First-principles data

Formula & Space group & System & Method & Remark & Result \\
\hline
BaInO$_6$I & P312 & - & PBEsol & - & Voigt–Reuss–Hill shear modulus 33.86 GPa; E$_{VRH}$ 89.44 GPa; elastic stiffness coefficient c$_{11}$ 167.5 GPa; elastic stiffness coefficient c$_{12}$ 91.88 GPa; elastic stiffness coefficient c$_{13}$ 47.96 GPa \\
Y$_2$InSi & Amm2 & - & LDA & doubtful: it includes the strain energy of another functional's geometry & E$_f$ -0.7 eV per atom \\
Ta$_2$CB & P$\bar{6}$m2 & - & PBEsol & - & wavenumber of the lowest-lying optical phonon at the Brillouin zone centre (negative if imaginary) 170.4 1/cm; e-ph resistivity at 300 K (I ∥ ab) 39.51 micro-ohm cm; phonon-limited resistivity along the c axis at 300 K 6.266 micro-ohm cm; electron-phonon coupling constant λ 0.404; electronic mean free path at T = 300 K 11.99 nm \\
YFeOSe2 & C2/m & - & PBEsol+SOC & - & magnetic moment 0.2 μB per atom \\
Be$_4$Se$_3$O & P$\bar{4}$3m & - & WC & - & electron effective mass 0.37 mₑ \\
Sc$_2$Hf$_2$BiSb & I4mm & - & r²SCAN & without LO-TO splitting & highest-frequency Γ mode without LO–TO splitting 212 1/cm \\
NiSnF$_6$ & R$\bar{3}$ & at 2.5 GPa & HSEsol & without LO-TO splitting & highest-frequency Γ mode without LO–TO splitting 644 1/cm \\
Ba$_2$CdTeO$_6$ & R$\bar{3}$ & +3.6% biaxial strain in the (0001) plane, other dimensions held & PBEsol & doubtful & direction-averaged optical dielectric constant 4.966; directionally averaged long-wavelength refractive index 2.229 \\
TaWS$_3$Te & P3m1 & +3% uniaxial strain along [1-100] & TASK & - & theoretical band-gap energy 0.0 eV \\
Al$_3$InN$_4$ & P$\bar{4}$3m & - & PBE0 & - & theoretical band-gap energy 4.5 eV \\
GeSiO$_4$ & Cmmm & +0.8% biaxial strain in the (010) plane & rigid-ion Morse (force field) & - & volume 9 A^3/atom \\
Sr$_3$Al$_2$As$_3$P & C2 & - & r²SCAN & - & hole conductivity effective mass (directional harmonic mean) 0.352 mₑ; frequency of the highest optical mode at Γ in the computed cell 388.8 1/cm; mixing enthalpy with respect to C2/c Sr$_3$Al$_2$P$_4$ and C2/c Sr$_3$Al$_2$As$_4$ -6.806 meV/atom \\
SrPb2O2F2 & C2/m & - & LDA & doubtful & hole conductivity effective mass (directional harmonic mean) 1.714 mₑ \\
Hf2NbC3 & P-3m1 & - & HSE06 & - & theoretical band-gap energy 0.0 eV \\
rock-salt lead(II) selenide & - & +2.4% biaxial strain in the (110) plane, other dimensions held & PBEsol & - & strain-induced change in total energy 11.91 meV/atom; average in-plane stress (σ$_{xx}$ + σ$_{yy}$)/2 (tensile > 0) 2.685 GPa \\
Ge4Se3S & Cm & - & r²SCAN & - & E$_f$ -0.1 eV per atom \\